Computed values

Calculations on the point defect v_O^× in V4Mo2O13 (space group C2/m, no. 12) with r2SCAN+U yield a total magnetic moment change ΔM upon vacancy formation of 2 μB. Calculations on a neutral Pd vacancy in L12 YPd3 (space group Pm-3m) with GGA-PBEsol yield a total magnetic moment change ΔM upon vacancy formation of 0.00 μB.